First-principles data

Compound  Symmetry  Case  Theory  Remark  Result
pristine cobalt (0001) substrate  -  N atom (bonded to H, C and N) of intact adsorbed benzotriazole, adsorption density 1.19 nm⁻²  RPBE ΔSCF on r2SCAN+rVV10 geometries  its lab check passed, but had no case like this  N 1s binding energy (referenced to the Fermi level, calibrated to one measured line) 400.38 eV
a-HfO2 with 6.7 F/nm²  -  ligand transfer F* + Ga(CH3)3 → CH3* + GaF(CH3)2, which hands CH3 to a top Hf atom (originally bonded to 5 F and 1 O), simulation cell with a 1.19 nm² cross-section parallel to the surface  r2SCAN+rVV10  one patch of a glass that a learned potential made; the surface is metastable, as it has a lower form  equilibrium length of the newly formed C-Hf bond in the optimized product structure 2.19 Å
HfO2 (polar orthorhombic, No. 29) doped with La on 3.12% of cation sites and H on 1.56% of anion sites  -  stress-free cell, one SQS of composition Hf31LaO63H, uniform +P to -P reversal, polar ↔ spacer layers  LDA  not checked against measurements; another path to the same state is lower  ferroelectric switching energy barrier 132.6 meV per formula unit
RuAl(110), terrace coverage 4.0 F/nm²  -  etch step *RuF4 + *F → RuF5(g) (the Ru is an adatom, and takes F from the terrace), simulation cell with a 1.00 nm² cross-section parallel to the surface  r2SCAN+rVV10  not checked against measurements; r2SCAN+rVV10's magnetism here may be an artefact; the open-shell product is less sure  reaction energy including product desorption 7.16 eV; ΔE_des of the volatile product from its most stable adsorbed configuration located 5.53 eV
Ga dangling bond with three N back-bonds and added NH2 near the SiO2 interface on the polar faces of GaN  -  0.7 Å from the SiO2/Ga-face GaN(0001) interface (interface 1), on the GaN side  r²SCAN  one site in one model; one charge is only metastable; a lower structure may be missing; the passivant also bonds to other atoms; its depth differs with its charge; the same calculation in HSE06 missed its lab check  Fermi level position above the GaN VBM where the stable charge state changes between +1 and 0 -0.10 eV
amorphous multicomponent oxide with In, Ga and Zn cations in a mole ratio of 1:3:2  -  In atom (neighbours O at 2.05, 2.11, 2.13 and 2.22 Å; nearest metal Ga at 3.11 Å; 2.06 Å from the defect) at an O vacancy with one H 2.4 Å away (charge 0; as H on metal; the missing O was bonded to 2 In, 1 Ga and 1 Zn; the metals nearest to the vacant site are In at 2.0 Å, In at 2.1 Å, Ga at 2.2 Å, Zn at 2.5 Å and Zn at 3.6 Å)  HSE06 on r2SCAN geometries  not checked against measurements; a learned potential made the glass; this method's Ga and In couplings were 30 to 70% too small in two measured radicals; the isotropic part lacks core polarization; this form is never the stable one in HSE06  ¹¹⁵In hyperfine tensor average (A_xx + A_yy + A_zz)/3 762 MHz; ¹¹⁵In hyperfine coupling tensor principal component (smallest in magnitude) 734 MHz; second-strongest principal hyperfine coupling to the indium-115 nucleus 736 MHz; largest-magnitude eigenvalue of the In-115 hyperfine matrix 817 MHz
4H-SiC(0001), with one H on each top Si atom  -  band of the symmetric C-H stretch of CH3 bonded to N (6 modes per cell) at the reacting site after the step Si-H* + Hf(NMe2)4 → Si-Hf(NMe2)3* + HNMe2, 1.0 nm² cell  PBEsol  not checked against measurements; the product may have lower forms; rough, from few k-points  in-plane IR intensity per cell (x + y) 670 km/mol
MgZnO2, Pmc2₁ phase, with 12.5% of Mg replaced by W (2.6 × 10^21 cm^-3)  -  ordered alloy, periodic dopants in charge state q = 0, undoped lattice parameters from r2SCAN, w/o SOC  LAK on r2SCAN geometries  not checked against measurements; the host is distorted throughout the cell  ε̄_d(min) − E_V of the W d level in the conduction band, minority spin 5.34 eV; lower band edge of the minority-spin W d states inside the conduction band, above E_V 4.05 eV; upper band edge of the W d level (minority spin) in the CB above the VB edge 7.73 eV; electron filling of the minority-spin tungsten d level within the conduction band 0.0 %; share on W of the minority-spin W d level in the conduction band 53 %
interstitial F at the coincidence interface of Si-terminated CoSi2(111) with N-terminated WC-type TaN(0001)  -  most stable interstitial site that displaces no host atom, one solute atom per 0.86 nm², matched at 7:12 surface cells, rotated by 10.9°, TaN strained by -2.2% and -2.2%  r²SCAN  not checked against measurements; an idealized interface, with no sites tried inside the TaN; a lower structure may exist; the clean interface may be only metastable  segregation energy from its most stable form, which pushes one Co off its site into an interstice, in bulk CoSi2 (negative if bound) -0.74 eV
beta-Ga2O3  C2/m  Ca on Ga's site next to interstitial Li, charge 0, on the Ga site with 6 O at 1.94 to 2.07 Å, atom: Ca with 6 O at 2.16 to 2.33 Å, part of the defect  r²SCAN  -  ground-state q_Bader(Ca) 1.56 e
an extra Mg atom in hydrogenated amorphous silicon carbonitride (SiCN:H) with 21% H  -  mean over cells' lowest sites  r2SCAN+rVV10 on r2SCAN geometries  not checked against measurements; the glass is a bond-switching model; the guest binds to a flaw of the glass in some cells; a charge between them is left out, as it didn't stay on the guest  (0/2+) charge transition level above the VBM 1.06 eV
amorphous oxide of In and Ga in the atomic ratio 2:1  -  In atom (bonded to 5 O; to 6 O without the defect; 2.39 Å from the defect) at an O vacancy (charge 0; the missing O was bonded to 2 In and 1 Ga; nearest metals In at 1.7 Å, Ga at 1.9 Å, In at 2.4 Å, In at 3.4 Å and In at 3.4 Å)  r²SCAN  such values missed their lab check, which had only other elements; a learned potential made the glass; it may ionize in a larger cell; the sign means little, as η is near 1  ¹¹⁵In quadrupolar coupling constant C_Q -264 MHz; η (EFG) 0.99
GaN  -  Fe incorporated on the Ga sublattice paired with Sc incorporated on the Ga sublattice, charge +1, spin 2, about C1 symmetry, nucleus: Ga with 4 N at 1.93 to 1.99 Å, 3.19 Å from the atom with the most spin  HSE06  -  ⁶⁹Ga quadrupole coupling constant 16.1 MHz; quadrupole asymmetry parameter 0.10; Voronoi spin population of the atom 0.013 electrons; s contribution to the site's PAW-sphere spin magnetisation 0.004 electrons; l = 1 component of the spin population in the atom's PAW sphere 0.010 electrons
Sb-doped Σ9 (114)[1-10] symmetric tilt grain boundary in bcc Mo  -  Γ = 1/0.84 atoms/nm²  r²SCAN  not checked against measurements  free-surface segregation energy, ΔE_seg^FS, relative to substitutional solute in bulk Mo, for the lowest-energy site on either fracture surface (negative = segregation favored) -3.60 eV
clean copper (110) surface  -  reaction NH3 → NH2* + H* (dissociative adsorption), cell cross-section 1.08 nm² parallel to the surface  r2SCAN+rVV10  -  transition-state interatomic distance of the H–N bond broken in the reaction 1.61 Å; lower bound on the imaginary mode frequency at the first-order saddle point 1171 cm⁻¹
reaction of SiHF2CH3 with HF to form SiHF3 and CH4 in the gas phase  -  -  transition-state theory with Eckart tunneling on CCSD(T)//ωB97X-D3(BJ)  the same calculation in ωB97M-V missed its lab check on rates  log10(k_∞/cm³ molecule⁻¹ s⁻¹) at 100 °C -33.8; log10(k_∞/cm³ molecule⁻¹ s⁻¹) at 200 °C -29.6; log10(k_∞/cm³ molecule⁻¹ s⁻¹) at 300 °C -26.7; log10(k_∞/cm³ molecule⁻¹ s⁻¹) at 400 °C -24.7